Simulation summary

With DFT-r2SCAN, we obtain for a Zn atom (neighbours O at 1.85, 1.95 and 2.01 Å; nearest metal In at 2.99 Å; 2.25 Å from the defect) at an O vacancy holding one H (charge 0; as H on metal; the missing O was bonded to 1 In, 1 Ga and 1 Zn; nearest metals In at 1.7 Å, Zn at 2.2 Å, Zn at 3.2 Å, In at 3.4 Å and Ga at 3.4 Å) in amorphous InGaZnO4 of low density (4.75 g/cm³) (remark: a learned potential made the glass; this form is never the stable one in HSE06) a net s spin on the atom (in its PAW sphere) of 0.002 electrons, a net p spin on the atom (in its PAW sphere) of 0.004 electrons and a net d spin on the atom (in its PAW sphere) of 0.005 electrons.